Calculated properties

tetragonal Cd<sub>2</sub>GeO<sub>4</sub> in I4/mmm by HSE06 hybrid DFT → calculated least direct gap 3.09 eV, density 7.51 g/cm³, energy above competing phases 252 meV/atom; vs expt.: Cd2GeO4 (olivine, Pnma): density 6.4 g/cm³ (direct density measurement)
cubic AlIrScLi in F-43m by r2SCAN meta-GGA → density 7.32 g/cm³, energy above competing phases 28 meV/atom, cohesive energy 4.85 eV/atom, states at Fermi level 0.63 per eV per atom
triclinic MoLiS<sub>2</sub> in P-1 by r2SCAN meta-GGA → least direct gap in r2SCAN, from whose bands the model starts 1.19 eV
F2K2O2Ti in Fmm2 by r2SCAN+rVV10 → largest coupling of a longitudinal thickness vibration 48.2 %, largest longitudinal piezoelectric stress coefficient 3.81 C/m², largest transverse coefficient e31,f of a clamped film 9.50 C/m², largest harvesting figure e31,f²/ε 86.7 GPa, hydrostatic piezoelectric coefficient 19.0 pC/N, least principal strain coefficient in a field along the polar axis -5.4 pC/N
cubic NiTe in F-43m by r2SCAN+rVV10 → net moment 0.00 μB/atom
BaHfV2O8 in C2/m by r2SCAN meta-GGA → net moment 0.00 μB/atom
cubic Y<sub>4</sub>P<sub>3</sub> in Pm-3m by r2SCAN meta-GGA → density 4.21 g/cm³, energy above competing phases 68 meV/atom, cohesive energy 5.35 eV/atom, states at Fermi level 0.66 per eV per atom
monoclinic Nb<sub>2</sub>Ti in C2/m by r2SCAN meta-GGA → net moment 0.00 μB/atom
ZnAl2S4 in Fd-3m by r2SCAN meta-GGA → electronic permittivity 5.81, lowest optical vibration at Γ 126 cm⁻¹, highest vibration at Γ, with the longitudinal shift 478 cm⁻¹, mean frequency of the polar vibrations 276 cm⁻¹
Cs2KLaF6 in Fm-3m by r2SCAN meta-GGA → energy of formation -3.52 eV/atom
Zn2Se4O9 in C2 by r2SCAN+rVV10 → energy of formation -0.99 eV/atom
tetragonal NbYO<sub>4</sub> in I4<sub>1</sub>/amd by HSE06 hybrid DFT → net moment 0.00 μB/atom